Simulation summary

gas-phase dissociation Pt(cod)⁺ → Pt⁺ + cod, cod: 1,5-cyclooctadiene | ωB97M-V//ωB97X-D3(BJ) (remark: not checked against measurements; far from the other functionals; includes a large, rough spin-orbit shift) | dissociation energy at 0 K: 5.04 eV
gas-phase bond cleavage in SiOI⁻ yielding SiI + O⁻ | ωB97M-V//ωB97X-D3(BJ) (remark: not checked against measurements) | dissociation energy at 0 K: 7.57 eV
dissociation of RuF⁻ into Ru and F⁻ in the gas phase | ωB97M-V//ωB97X-D3(BJ) (remark: not checked against measurements; includes a large, rough spin-orbit shift; unsure, as CCSD(T) disagrees; an atom's spin-orbit lowering may be too small) | dissociation energy at 0 K: 2.35 eV
the gas-phase dissociation n-C3F7⁺ → C3F6 + F⁺, parent molecule: heptafluoropropyl radical | ωB97M-V//ωB97X-D3(BJ) (remark: not checked against measurements) | dissociation energy at 0 K: 10.90 eV